First-principles data

B82-Zr2Al in P6_3/mmc, hexagonal, single Al ↔ Zr site swap, charge: 0
functional: DFT-r2SCAN
energy cost of swapping two nearby atoms: 1.52 eV

Ca1 Pd1 Rh1 Y1 in F-43m, cubic, single Ca ↔ Y site swap, charge: 0
functional: DFT-r2SCAN
energy cost of swapping two nearby atoms: -0.12 eV

YAl3N4 in Cm, Al and Y on each other's sites, charge: 0
functional: DFT-r2SCAN
energy cost of swapping two nearby atoms: -1.92 eV

Ca4 O19 Ru6 in I23, cubic, single Ca ↔ Ru site swap, charge: 0
functional: DFT-r2SCAN
remark: ends as another defect, in which an exchanged atom lies far from the site that it was given
energy cost of swapping two nearby atoms: 4.23 eV